{"formula": "clean TiN(100) vs. amorphous Si3N4 (4.3 NH2/nm², 4.3 NH/nm²)", "case": "initial uptake of (1-ethyl-1,4-cyclohexadiene)(ethylbenzene)ruthenium after the inhibitor ethanol (100 Pa; a full layer wherever it stays), p_precursor = 10 Pa", "xc": "transition-state theory on r2SCAN+rVV10 (no better than guessing on published processes)", "remark": "this method missed its lab check on sticking probabilities; first steps on ideal surfaces, not a film's selectivity; one patch of a glass that a learned potential made; the limits are for a further step that takes 1 s or no time; the slab has a lower form; this approach missed its lab check on selectivity; uptake on Si3N4 is rough; uptake on TiN(100) may be too low", "lower limit of lg(r_TiN(100)/r_Si3N4) at 150 °C": -52.8, "upper limit of log10 of the uptake rate on TiN(100) over that on Si3N4 at 150 °C": -50.5}